Relaxed structures from a DFT study of Ga on Si's site near the interface of Si3N4 on the polar faces of Al0.25Ga0.75N

They can include metastable forms and reference structures, such as a clean host or a free molecule. Learned potentials proposed many of the starting structures, and made any amorphous part.

A periodic cell (Al40Ga111H42N292Si99, charge +1), relaxed in HSE06:
584
Lattice="11.0371 11.4701 0 -11.9201 11.4701 0 -0.3003 -0.2072 23.7841" pbc="T T T"
H -4.132 10.32 0.013
H 7.286 10.332 0.023
N 0.048 6.641 0.523
N -1.727 12.671 0.502
N 9.764 12.683 0.465
N -0.408 18.113 0.545
N -2.289 4.426 0.656
N -7.166 11.07 0.749
N -2.752 15.885 0.686
N 0.762 3.528 0.824
N -0.906 9.694 0.837
N 4.324 11.063 0.821
N -4.925 13.452 0.804
N 6.56 13.458 0.811
N -8.082 14.181 0.82
N -5.832 16.496 0.762
N 5.682 16.517 0.787
N 1.686 20.371 0.842
N -1.355 21.159 0.823
N -3.157 7.386 0.911
N -6.228 8.044 0.914
N 5.248 8.041 0.92
N 2.129 8.907 0.858
N 3.403 14.203 0.872
N 0.3 15.006 0.874
N -3.615 18.848 0.92
N 3.104 5.81 0.959
N -3.997 10.422 1.007
N 7.478 10.428 1.008
N -10.278 11.888 0.95
N 1.204 11.896 0.984
N 2.664 17.278 0.974
Ga 8.315 13.983 1.234
Al 0.415 1.685 1.346
Ga -1.326 7.867 1.33
Al -2.223 10.97 1.34
Al 9.258 10.98 1.313
Ga -3.179 13.973 1.258
Ga -1.783 19.34 1.337
Ga 2.588 4.095 1.448
Ga -0.513 4.88 1.381
Ga -3.615 5.59 1.449
Ga 1.792 7.053 1.372
Al 0.847 10.197 1.438
Ga -5.378 11.741 1.412
Ga 6.113 11.755 1.444
Ga -8.549 12.36 1.423
Al -0.033 13.154 1.379
Ga -6.232 14.66 1.395
Ga 5.263 14.677 1.409
Ga -0.98 16.355 1.411
Ga -4.092 17.05 1.442
Ga 1.349 18.525 1.377
Al 0.401 21.663 1.417
Al 4.766 6.269 1.454
Ga -4.483 8.633 1.54
Ga 6.99 8.639 1.544
Ga -7.573 9.331 1.489
Ga 3.905 9.319 1.521
Ga 2.933 12.372 1.454
Ga 2.138 15.572 1.481
Al 4.332 17.744 1.46
N -2.677 2.527 3.247
N 9.233 10.944 3.231
N 0.365 1.762 3.263
N -0.506 4.853 3.297
N -1.37 7.847 3.293
N 0.865 10.081 3.345
N -2.249 10.94 3.252
N -0.085 13.23 3.294
N -3.129 13.987 3.265
N -0.961 16.323 3.324
N -1.818 19.317 3.295
N 0.424 21.549 3.324
N 2.581 4.057 3.396
N -3.64 5.556 3.371
N -6.648 6.332 3.38
N 4.828 6.332 3.374
N 1.736 7.117 3.37
N -4.525 8.615 3.45
N -7.578 9.323 3.415
N 3.901 9.322 3.44
N -5.392 11.673 3.365
N 6.094 11.683 3.386
N -8.42 12.425 3.372
N 3.056 12.43 3.403
N -6.258 14.793 3.354
N 5.228 14.799 3.368
N 2.132 15.529 3.426
N -4.097 17.022 3.367
N 1.292 18.586 3.373
N 6.95 8.619 3.452
Ga -1.372 1.25 3.931
Ga -2.263 4.295 3.947
Al 3.044 5.831 3.916
Ga -0.929 9.648 3.938
Ga -10.228 11.921 3.905
Ga 1.248 11.921 3.926
Ga -4.926 13.481 3.924
Ga 6.569 13.493 3.929
Al 2.603 17.306 3.922
Ga -1.369 21.124 3.925
Ga 0.809 3.526 3.956
Ga -0.029 6.612 3.989
Ga -3.14 7.349 3.981
Al -6.259 8.083 4.011
Al 5.22 8.078 4.019
Al 2.141 8.854 4.004
Ga -4.027 10.434 3.972
Ga 7.462 10.438 3.97
Ga -7.132 11.143 4.03
Ga 4.352 11.146 4.04
Ga -1.825 12.714 3.954
Ga -8.017 14.225 3.982
Ga 3.47 14.232 3.994
Ga 0.358 14.997 3.975
Ga -2.724 15.761 3.955
Al -5.834 16.527 3.973
Al 5.657 16.534 3.975
Ga -0.475 18.087 3.994
Ga -3.59 18.816 3.974
Al 1.701 20.328 3.993
N 3 5.846 5.845
N -1.373 1.232 5.883
N 0.779 3.549 5.913
N -2.218 4.307 5.898
N -5.365 5.048 5.861
N -0.029 6.564 5.941
N -3.14 7.365 5.918
N -6.285 8.129 5.892
N 5.195 8.129 5.896
N -9.312 8.852 5.896
N 2.166 8.855 5.904
N -0.944 9.653 5.889
N -4.058 10.453 5.926
N 7.429 10.457 5.92
N -10.222 11.933 5.881
N 1.251 11.936 5.91
N -1.827 12.696 5.913
N -4.937 13.425 5.9
N 6.555 13.434 5.903
N -8.028 14.221 5.925
N 3.457 14.225 5.941
N 0.329 15.014 5.938
N -2.676 15.77 5.906
N -5.818 16.514 5.858
N 2.558 17.316 5.852
N -0.474 18.032 5.943
N -3.585 18.832 5.91
N -1.38 21.123 5.875
N -7.111 11.127 5.982
N 4.374 11.133 5.991
Ga 0.394 1.742 6.546
Ga -2.703 2.505 6.501
Ga 2.571 4.056 6.519
Al -0.488 4.807 6.52
Ga -3.598 5.561 6.495
Ga -6.702 6.322 6.511
Ga 4.771 6.322 6.516
Al 1.724 7.095 6.49
Ga -1.363 7.875 6.539
Ga -4.505 8.641 6.507
Ga 6.977 8.646 6.5
Al -7.583 9.362 6.521
Al 3.898 9.366 6.521
Ga -10.643 10.15 6.539
Ga 0.83 10.142 6.545
Ga -2.273 10.908 6.548
Ga 9.22 10.922 6.53
Al -5.377 11.679 6.53
Al 6.115 11.686 6.525
Ga -3.169 13.969 6.51
Ga -6.257 14.729 6.526
Ga 5.237 14.735 6.526
Ga 2.13 15.527 6.515
Al -0.947 16.279 6.516
Ga -4.055 17.033 6.492
Al 1.28 18.567 6.487
Ga -1.81 19.35 6.526
Ga -8.466 12.435 6.558
Ga 3.018 12.435 6.556
Ga -0.064 13.208 6.561
N -2.706 2.508 8.441
N -0.478 4.799 8.416
N -3.649 5.553 8.433
N 1.728 7.103 8.379
N 6.943 8.627 8.442
N -7.557 9.319 8.413
N 3.924 9.336 8.412
N -5.389 11.677 8.435
N 6.104 11.688 8.432
N -0.946 16.269 8.414
N -4.105 17.028 8.426
N 1.28 18.562 8.38
N 0.427 1.705 8.518
N 2.613 4.016 8.482
N -6.657 6.307 8.472
N 4.82 6.322 8.476
N -1.372 7.917 8.483
N -4.543 8.616 8.453
N -10.628 10.191 8.513
N 0.841 10.189 8.517
N -2.276 10.903 8.508
N 9.222 10.919 8.479
N -8.495 12.47 8.521
N 2.983 12.468 8.529
N -3.179 13.969 8.458
N -6.296 14.755 8.484
N 5.193 14.756 8.488
N 2.164 15.477 8.487
N -1.822 19.385 8.467
N -0.043 13.171 8.571
Ga -2.268 4.316 9.019
Al -5.369 5.036 9.048
Ga -0.032 6.611 9.029
Ga -3.165 7.358 9.016
Al -6.264 8.075 9.035
Al 5.221 8.094 9.031
Ga -2.743 15.785 9.015
Al -5.826 16.505 9.046
Ga -0.49 18.085 9.015
Ga -3.614 18.832 9.011
Ga -1.378 1.238 9.093
Ga 0.848 3.52 9.126
Ga 3.017 5.824 9.098
Ga -9.327 8.856 9.106
Ga 2.157 8.861 9.109
Ga -4.067 10.393 9.09
Ga 7.444 10.404 9.063
Ga -7.176 11.124 9.061
Ga 4.325 11.129 9.052
Al 1.279 11.908 9.128
Ga -1.876 12.691 9.092
Ga -4.964 13.462 9.083
Ga 6.559 13.475 9.065
Al -8.028 14.229 9.097
Al 3.462 14.228 9.079
Ga 0.385 15.016 9.088
Ga 2.58 17.292 9.087
Ga -0.914 9.693 9.211
Al -10.2 11.924 9.162
Ga -1.355 21.166 9.177
N -2.264 4.321 10.942
N -5.352 4.995 10.948
N -3.139 7.378 10.922
N -6.289 8.043 10.928
N 5.202 8.102 10.918
N -2.756 15.783 10.933
N -5.81 16.47 10.938
N -0.479 18.113 10.936
N -3.59 18.851 10.919
N -1.393 1.292 11.032
N -0.008 6.663 10.952
N 7.458 10.402 11.019
N -7.228 11.024 11.002
N 4.277 11.064 11.012
N -4.904 13.435 11.05
N 6.627 13.459 11.03
N -8.026 14.234 10.998
N 3.465 14.223 10.991
N 2.505 17.294 11.04
N 0.826 3.503 11.123
N 2.952 5.867 11.05
N -9.31 8.79 11.073
N 2.179 8.841 11.064
N -4.067 10.386 11.052
N -10.228 11.918 11.089
N 1.229 11.944 11.079
N -1.874 12.752 11.083
N 0.333 14.97 11.13
N -0.904 9.773 11.237
N -1.352 21.221 11.19
Al -0.107 13.185 11.354
Ga -0.492 4.882 11.522
Ga 6.075 11.642 11.541
Ga -1.01 16.361 11.516
Al 0.363 1.713 11.641
Al -2.659 2.584 11.557
Ga -3.605 5.611 11.573
Ga -6.714 6.227 11.595
Ga 4.775 6.285 11.56
Ga -1.384 7.909 11.6
Ga -4.521 8.564 11.569
Ga 6.975 8.603 11.562
Al -7.564 9.236 11.609
Al 3.914 9.276 11.632
Ga -5.473 11.62 11.588
Ga 3.032 12.433 11.6
Al -3.177 14.057 11.559
Ga -6.264 14.698 11.627
Ga 5.254 14.685 11.588
Ga -4.087 17.098 11.577
Ga -1.841 19.382 11.595
Al 1.669 7.127 11.688
Ga 9.157 11.023 11.737
Ga -8.443 12.432 11.696
Ga 2.135 15.509 11.736
Al 1.204 18.533 11.67
Ga 2.605 4.07 11.776
Ga -2.375 10.986 11.785
Ga -10.534 10.11 11.859
Ga 0.977 10.141 11.948
H 0.25 1.509 13.219
H -8.173 12.609 13.29
H 3.011 12.599 13.294
N -2.456 2.938 13.361
N -0.638 5.244 13.446
N -4.56 8.176 13.438
N -5.872 11.466 13.413
N 5.778 11.512 13.368
N -3.048 14.428 13.352
N -1.233 16.731 13.418
N -3.393 5.724 13.485
N 5.029 6.104 13.451
N 1.348 7.383 13.548
N -1.535 7.819 13.482
N 6.963 8.308 13.457
H -0.217 12.614 13.522
N -3.899 17.261 13.495
N 4.504 17.435 13.53
N 0.903 18.602 13.539
N -1.97 19.335 13.491
N 2.961 4.305 13.649
N -7.446 8.597 13.556
N 4.093 8.687 13.57
N 2.437 15.59 13.6
N 5.139 14.529 13.682
N -6.362 14.601 13.717
N -9.905 9.808 13.809
N 1.867 10.119 13.757
N -2.96 11.445 13.772
N 8.672 11.45 13.774
Si -2.275 4.561 13.916
H 0.03 4.587 13.876
H 4.386 9.61 13.919
H -5.387 14.829 13.937
H 6.07 14.902 13.913
Si -2.844 16.045 13.931
H -0.555 16.105 13.873
Si -3.112 7.372 13.995
Si 5.481 7.614 14.046
H -7.213 9.518 13.959
H -0.25 14.429 14.033
Si -3.555 18.898 14.002
Si -0.223 6.912 14.108
Si -6.03 7.5 14.055
Si -0.717 18.335 14.1
Si 4.012 15.929 14.195
Si -7.354 16.127 14.207
H 0.489 2.663 14.295
Si 2.359 8.559 14.335
H 9.413 10.958 14.329
Si 1.912 19.777 14.312
H -2.227 10.962 14.361
Si -6.376 12.797 14.434
Si 5.381 12.829 14.431
Si -4.574 11.175 14.476
Si 7.056 11.152 14.455
Si -3.154 13.197 14.534
Si 8.507 13.179 14.534
Ga 2.628 11.528 14.728
N -0.065 14.982 14.859
N 0.588 3.412 14.99
Si -0.405 12.339 15.04
Si 2.199 3.927 15.116
Si -10.565 10.595 15.106
N -4.71 12.837 15.136
N 6.952 12.838 15.144
Si 1.581 15.389 15.06
N -0.748 10.759 15.357
N -10.378 12.268 15.369
N -1.231 22.118 15.526
N -2.233 4.318 15.582
N 4.349 11.945 15.577
N -1.783 13.255 15.583
N -2.818 15.731 15.595
N -3.034 7.84 15.689
N -4.947 10.13 15.747
N 1.283 12.719 15.715
N 2.147 13.889 15.726
N -8.538 14.215 15.693
N -3.495 19.299 15.717
N -1.316 1.847 15.761
N -0.38 6.812 15.844
N -5.808 7.564 15.761
N 5.63 7.698 15.763
N 6.658 10.187 15.785
N -7.291 11.909 15.773
N -0.88 18.244 15.848
N 3.889 15.717 15.897
N -7.203 16.31 15.941
Si -0.816 3.473 16.014
Si -1.393 14.871 15.993
N 2.331 19.484 15.998
Si -0.063 0.8 16.142
N 2.716 8.247 16.057
Si -8.896 12.655 16.143
H -2.383 5.122 16.177
N 1.975 5.302 16.224
H -2.998 16.502 16.223
N 1.445 16.722 16.195
Si -4.473 8.553 16.266
Si 7.014 8.584 16.3
Si -1.658 7.63 16.704
Si -7.146 7.835 16.733
N -10.192 10.016 16.744
Si 5.337 10.936 16.722
Si -2.148 19.04 16.742
Si 4.316 8.018 16.753
Si -6.24 10.816 16.766
Si -7.382 14.82 16.831
Si -0.4 10.36 16.909
H -5.514 13.513 16.903
Si 3.443 14.194 16.906
Si 3.461 5.415 17.046
Si 0.512 5.793 16.981
Si 2.948 16.654 17.029
Si 0.004 17.199 16.977
N 1.389 10.437 17.052
H 5.732 13.819 17.088
Si -0.808 21.652 17.142
Si -8.98 9.13 17.427
N -7.243 9.499 17.368
N 4.27 9.683 17.378
Si 1.155 12.065 17.379
N -0.891 15.627 17.43
N -0.375 4.242 17.451
Si 2.521 9.324 17.51
N -1.11 9.022 17.638
N 4.899 13.631 17.639
N -6.237 13.821 17.559
H -4.646 6.062 17.67
H -5.131 17.525 17.701
N -9.351 12.855 17.777
N -1.635 20.375 17.777
N -0.137 0.296 17.858
N -2.052 6.477 17.907
N 4.035 6.748 17.934
N -2.54 17.888 17.936
N 3.629 17.996 17.863
N 3.499 4.024 18.047
N -4.381 8.764 17.975
N 7.075 8.772 18.014
N -5.103 11.563 17.998
N 6.443 11.614 18.033
N 2.445 12.893 18.046
N -0.384 11.844 18.059
N 2.781 15.366 18.078
H -9.899 12.116 18.191
N 0.621 6.791 18.417
H 8.365 13.617 18.444
N 0.14 18.192 18.416
H 3.049 12.208 18.503
Si -3.517 6.017 18.614
Si -4.1 10.361 18.691
Si 7.38 10.361 18.732
Si -4.008 17.46 18.652
Si -9.249 14.222 18.787
Si -1.389 3.906 18.883
Si -1.882 15.343 18.883
N -1.797 2.22 18.955
Si -6.022 12.743 18.976
Si 5.475 12.706 19.018
N -2.276 13.671 19.03
Si 2.163 14.271 19.106
N -3.109 4.441 19.152
Si -0.89 6.543 19.197
N -9.383 8.813 19.165
N 2.164 8.862 19.221
H -3.271 13.632 19.218
N -3.581 15.897 19.199
Si -1.372 17.984 19.212
Si -1.103 0.686 19.27
N -2.472 10.698 19.266
Si -1.52 12.168 19.336
Si -1.303 9.343 19.367
N 8.982 10.673 19.357
Si -4.971 8.119 19.529
Si -1.813 20.764 19.479
Si 6.494 8.136 19.573
Si 3.82 17.711 19.62
Si 4.264 6.293 19.659
N 1.302 3.044 19.821
Si 1.618 7.283 19.776
N -6.946 11.403 19.783
N 4.494 11.451 19.835
Si 1.144 18.707 19.769
N -0.534 5.007 19.908
N 0.713 14.459 19.945
N -1.026 16.449 19.914
N -6.592 7.905 20.034
N -8.106 13.765 19.962
N -6.505 16.38 20.017
N 4.968 16.358 20.006
N 2.564 5.869 20.115
N -3.964 6.865 20.073
N -1.575 7.831 20.086
N 4.889 7.937 20.128
N -4.826 9.748 20.138
N 2.102 17.305 20.121
N -4.434 18.335 20.102
N 6.624 9.774 20.171
N -5.518 13.954 20.2
N 5.956 13.961 20.182
N -2.035 19.243 20.159
Si -4.362 4.072 20.253
N -9.783 11.784 20.343
N 3.268 13.834 20.269
Si -4.832 15.54 20.293
N -0.006 9.877 20.425
Si -9.759 10.051 20.4
N -0.465 21.352 20.425
Si 1.131 4.675 20.459
Si 1.722 10.062 20.458
N 1.703 11.793 20.458
Si 0.602 16.133 20.507
Si -6.695 9.734 20.613
Si -8.15 12.199 20.634
Si -7.027 14.834 20.6
Si 4.779 9.738 20.681
Si 4.491 14.846 20.68
Si 3.328 12.208 20.796
Si 1.134 1.602 20.895
H -0.818 22.165 20.941
N -0.484 0.938 20.989
H -0.402 10.641 20.984
Si 0.653 13.023 21.039
N -0.947 12.343 21.101
Si -2.758 7.411 21.269
H 0.137 8.227 21.309
Si -3.234 18.845 21.316
H -0.302 19.679 21.328
N 0.693 7.373 21.377
N 0.238 18.816 21.389
N -8.335 9.877 21.486
N 3.157 9.91 21.557
Si -4.219 10.086 21.746
Si 7.274 10.1 21.767
N -4.107 4.331 22.002
N -3.564 11.747 22.024
N 7.94 11.754 22.02
N -4.579 15.791 22.032
N 0.78 4.839 22.172
N -1.915 6.057 22.177
N 8.203 8.747 22.167
N -3.264 8.753 22.154
N -5.95 10.129 22.22
N 0.297 16.304 22.212
N -2.389 17.503 22.219
N 5.545 10.154 22.269
H -4.38 12.294 22.313
N -7.85 12.401 22.312
N -7.408 15.104 22.257
N 4.145 15.12 22.341
Si -1.657 1.264 22.369
N 1.675 2.297 22.383
N -1.355 3.044 22.366
H 5.454 6.133 22.389
H -5.962 6.154 22.398
H 7.142 12.293 22.371
N 3.661 12.407 22.443
Si -2.127 12.709 22.428
N -1.818 14.496 22.409
Si -0.157 6.253 22.479
N 1.231 13.771 22.478
Si -0.63 17.721 22.511
Si -2.5 4.425 22.661
Si -2.97 15.873 22.695
Si -7.424 10.815 22.779
Si -6.163 16.216 22.792
Si 5.376 16.241 22.821
Si 0.38 3.356 22.884
Si 4.078 10.814 22.866
Si -8.494 13.873 22.883
Si 3.008 13.908 22.935
Si -0.086 14.823 22.939
H 1.901 8.695 23.623
H -1.253 9.476 23.599
H 1.453 20.149 23.606
H -1.703 20.931 23.586
H -3.507 7.334 23.683
H -6.497 7.883 23.679
H 4.97 7.888 23.685
H -3.967 18.8 23.695
